First-principles data

1. CaIr$_2$SiGe (I4mm): r2SCAN unit-cell edge length a 4.120 Å, cell parameter along the c axis 10.17 Å, ρ$_{calc}$ 10.10 g cm⁻³, avg. NN distance r$_{NN}$ 2.546 Å
2. InGa2N2As (Imm2), +1.5% biaxial strain in the (001) plane: r2SCAN unit-cell edge length a 3.539 Å, unit cell dimension b 3.683 Å, cell parameter along the c axis 14.84 Å, ρ$_{calc}$ 6.133 g cm⁻³, avg. NN distance r$_{NN}$ 2.113 Å, shortest As–neighbor distance in the first coordination shell 2.371 Å
3. CaMg$_5$Se$_6$ (C2/m), (100) plane strained biaxially by +0.5%: r2SCAN unit-cell edge length a 6.790 Å, unit cell dimension b 11.85 Å, cell parameter along the c axis 6.834 Å, ρ$_{calc}$ 4.073 g cm⁻³, avg. NN distance r$_{NN}$ 2.717 Å, shortest Ca–neighbor distance in the first coordination shell 2.878 Å
4. RhCuTe$_4$ (P2/m), under 2 GPa pressure: r2SCAN unit-cell edge length a 5.268 Å, unit cell dimension b 3.957 Å, cell parameter along the c axis 7.030 Å, ρ$_{calc}$ 7.670 g cm⁻³, avg. NN distance r$_{NN}$ 2.612 Å, shortest Te–neighbor distance in the first coordination shell 2.576 Å
5. Rb$_2$SeBr$_4$ (I4/mmm): r2SCAN unit-cell edge length a 7.691 Å, cell parameter along the c axis 9.105 Å, ρ$_{calc}$ 3.512 g cm⁻³, avg. NN distance r$_{NN}$ 2.885 Å, shortest Se–neighbor distance in the first coordination shell 2.620 Å, d$_{max}$ from Se to its first coordination shell 2.620 Å
6. SrRu$_2$GeAs (I4mm): r2SCAN unit-cell edge length a 4.253 Å, cell parameter along the c axis 10.62 Å, ρ$_{calc}$ 7.559 g cm⁻³, avg. NN distance r$_{NN}$ 2.608 Å, shortest As–neighbor distance in the first coordination shell 2.419 Å, d$_{max}$ from As to its first coordination shell 2.419 Å
7. LiSeS$_7$ (Cm): rVV10 unit-cell edge length a 10.47 Å, unit cell dimension b 7.782 Å, cell parameter along the c axis 5.291 Å, ρ$_{calc}$ 2.614 g cm⁻³, avg. NN distance r$_{NN}$ 2.026 Å, lattice parameter β (conventional cell) 113.8 degrees
8. WMo$_3$S$_6$Te$_2$ (P3m1), (0001) plane strained biaxially by -1.2%: r²SCAN+rVV10 unit-cell edge length a 3.220 Å, cell parameter along the c axis 25.99 Å, ρ$_{calc}$ 6.543 g cm⁻³, avg. NN distance r$_{NN}$ 2.456 Å, shortest S–neighbor distance in the first coordination shell 2.397 Å, d$_{max}$ from S to its first coordination shell 2.415 Å